An O atom (bonded to 1 In and 2 Ga; 2.02 Å from the defect) at an O vacancy (charge +2; the missing O was bonded to 1 In and 2 Ga; nearest metals In at 2.0 Å, Ga at 2.7 Å, Ga at 3.0 Å, Ga at 3.2 Å and Ga at 3.7 Å) in a-InGaZnO<sub>4</sub> (low density, 4.75 g/cc) was studied in LAK on r2SCAN geometries (remark: such values missed their lab check; a learned potential made the glass; includes a lasting rearrangement of the glass), where its ¹⁷O NMR quadrupolar coupling parameter C_Q equals 5.33 MHz.